Calculated properties

Q: What does r2SCAN give for intermetallic SrLa2Hg3 in P4/mmm (+1.5% shear deformation between [100] and [001])?
A: The mean nearest-neighbour distance is 3.359 Å, the shortest La nearest-neighbour distance is 3.333 Å and the longest La–X distance (X = first-shell neighbor) is 3.389 Å.

Q: What does r2SCAN give for As2 Ga7 P5 in R3m (remark: without LO-TO splitting)?
A: The top zone-centre optical mode is 387 cm^-1.

Q: What does PET-OMAD-S (machine-learned potential) give for Hg1 Pb1 S3 Se1 Sn2 in Pm (remark: without LO-TO splitting)?
A: The top zone-centre optical mode is 226 cm^-1.

Task: estimate the r2SCAN result for TiNiSi4 in R-3m (remark: doubtful).
Answer: ωp (basal plane) 2.983 eV, c-axis Drude plasma frequency 3.740 eV and c-axis resistivity–mean free path product 17.85 10⁻¹⁶ Ω m²

Q: What does PBEsol give for Ba3SrCd2S6 in Cm?
A: The volume is 26.9 Å^3/atom.

Task: estimate the HSE06 result for the sodium lithium tin bromide NaLiSn2Br6 in R3 (cell parameters taken from NaLiSn2Cl6).
Answer: lowest zone-centre optic mode frequency (negative when imaginary) 42.86 cm^-1

Task: estimate the LDA result for intermetallic CsCd4Bi3 in P4/mmm (remark: doubtful: it relaxed to a cell whose proportions differ from the given one's by over 8%).
Answer: volume 31.2 Å^3/atom

Task: estimate the OFR2 result for the titanium niobium carbide Ti4NbC4 in I4/m.
Answer: volume 11.4 Å^3/atom

Task: estimate the LDA result for intermetallic BaCaCu2Zn2 in P-3m1.
Answer: formation energy -0.12 eV atom⁻¹

Q: What does r²SCAN+rVV10 give for intermetallic ScPd5Al4 in P4/mmm?
A: The formation energy is -0.90 eV atom⁻¹.

Task: estimate the MACE-MPA-0+D3(BJ) (machine-learned potential) result for YGaAl2N4 in Pmm2 (+1.2% uniaxial strain along [010]).
Answer: lowest zone-centre optic mode frequency (negative when imaginary) 105.3 cm^-1

Task: estimate the optB88-vdW result for the francium platinum hydride FrPtH in Cmcm.
Answer: calculated minimum direct energy gap 0.524 eV